Computed values

formula & symmetry & system & method & remark & surface energy [J/m^2] \\
\hline
Hf3CoGe2 & Pnma & (100) surface, 5.3 Å film & PET-OMat-S (machine-learned potential) & - & 1.66 \\
tetragonal Mg$_{2}$Ir$_{2}$Si (100) surface & No. 127 & 9.1 Å thick & TM & doubtful: it includes the strain energy of another functional's geometry & 2.19 \\
orthorhombic YTaN$_{2}$O (100) surface & No. 62 & 11.4 Å thick & DFT-r2SCAN & - & 1.63 \\
tetragonal SrY$_{4}$In$_{5}$ (110) surface & No. 123 & 10.6 Å thick & rev-vdW-DF2 & doubtful: it includes the strain energy of another functional's geometry & 0.92 \\
Pb2AcNaS4 (100) & I4/mmm & 14.8 Å thick film & HSEsol & doubtful: it includes the strain energy of another functional's geometry & 0.36 \\
YAgS2 & P3m1 & (11-20) surface, 10.0 Å film & DFT-HSE06 & - & 0.60 \\
La2WN4 & Fddd & (001) surface, 13.1 Å film & DFT-HSE06 & - & 0.97 \\
CrB-type VB (100) surface & No. 63 & 7.5 Å thick & DFT-PBEsol & - & 4.83 \\
Mg4Rh3Cu & I4/mmm & (100) surface, 10.9 Å film & DFT-PBEsol & - & 1.57 \\
orthorhombic NiSnSb (100) surface & No. 31 & 10.3 Å thick & DFT-HSE06 & doubtful: it includes the strain energy of another functional's geometry & 0.98 \\
Ta6Co7 & R-3m & (10-11) surface, 8.2 Å film & DFT-r2SCAN & - & 3.29 \\
orthorhombic TaPt (001) surface & No. 51 & 19.9 Å thick & DFT-HSE06 & doubtful: it includes the strain energy of another functional's geometry & 2.54 \\
monoclinic Cs$_{2}$PbSbH (010) surface & No. 11 & 9.3 Å thick & DFT-PBEsol & - & 0.32 \\
TaNbCrRu & P4mm & (110) surface, 6.6 Å film & MS-PBEl & doubtful: it includes the strain energy of another functional's geometry & 2.86 \\
monoclinic Pd$_{5}$Sn (100) surface & No. 12 & 4.1 Å thick & DFT-HSE06 & doubtful: it includes the strain energy of another functional's geometry & 1.48 \\
orthorhombic Pd$_{4}$Au$_{3}$ (110) surface & No. 71 & 11.4 Å thick & r2SCAN+D3(BJ)-ATM & doubtful: it includes the strain energy of another functional's geometry & 1.54 \\
monoclinic VGe$_{2}$O$_{6}$ (001) surface & No. 15 & 5.2 Å thick & CHGNet 0.3.0 (machine-learned potential) & - & 0.68 \\
tetragonal ScZr$_{4}$Ru$_{5}$ (110) surface & No. 123 & 6.8 Å thick & PET-MAD-S 1.6 (machine-learned potential) & - & 2.45 \\
monoclinic Ni$_{2}$GaS$_{3}$ (010) surface & No. 9 & 10.8 Å thick & HISS & doubtful: it includes the strain energy of another functional's geometry & 0.42 \\
tetragonal Fe$_{4}$Rh$_{5}$Zn (110) surface & No. 123 & 4.2 Å thick & PET-OMat-S (machine-learned potential) & - & 1.83 \\
monoclinic CaTi$_{2}$WO$_{8}$ (100) surface & No. 12 & 3.5 Å thick & DFT-HSE06 & - & 1.47 \\
orthorhombic Ba$_{2}$Se$_{3}$ (010) surface & No. 36 & 17.6 Å thick & DFT-PBEsol & - & 0.37 \\
tetragonal YNiSiN (100) surface & No. 129 & 9.0 Å thick & DFT-PBEsol & - & 1.88 \\
Sc4AuGa3 & P4/mmm & (110) surface, 9.4 Å film & DFT-HSE06 & doubtful: it includes the strain energy of another functional's geometry & 1.20 \\
orthorhombic Zr$_{3}$TiVN$_{5}$ (010) surface & No. 44 & 6.7 Å thick & DFT-PBEsol & not the ground state & 1.47 \\
LiCeSn2 & Cmcm & (001) surface, 9.0 Å film & DFT-PBEsol & - & 0.65 \\
monoclinic Ag$_{2}$AuGaF$_{6}$ (010) surface & No. 12 & 8.5 Å thick & WC & doubtful: it includes the strain energy of another functional's geometry & 0.28 \\
tetragonal VNiGa (110) surface & No. 107 & 11.3 Å thick & DFT (LDA) & doubtful: it includes the strain energy of another functional's geometry & 2.33 \\
monoclinic La$_{3}$Ni$_{7}$Cu$_{2}$ (100) surface & No. 12 & 8.2 Å thick & HISS & doubtful: it includes the strain energy of another functional's geometry & 1.30 \\
Cd3HgS2Te2 & P3m1 & (11-20) surface, 6.5 Å film & DFT-HSE06 & - & 0.20 \\
tetragonal Ti$_{2}$Rh (110) surface & No. 139 & 10.7 Å thick & DFT-PBEsol & - & 2.37 \\
tetragonal IrRhCoAl$_{3}$ (110) surface & No. 99 & 8.3 Å thick & DFT-r2SCAN & - & 2.19 \\